DFT results

## Pb₂RuTaO₆ [#123]
r2SCAN results
density of states within about 0.2 eV of the Fermi level: 0.214 states/eV per atom
spin polarisation near the Fermi level: -94.36 %
largest spin moment on one atom: 0.767 μB

## Fe₂MnPd [#225]
HSE06 results
remark: doubtful: the cells may be in different spin or electronic states, so their differences needn't come from the stated change
density of states within about 0.2 eV of the Fermi level: 0.348 states/eV per atom
spin polarisation near the Fermi level: -28.57 %
elastic constant C11: -5.71 GPa
elastic constant C12: 216.9 GPa
elastic constant C44: -158.0 GPa
largest spin moment on one atom: 4.264 μB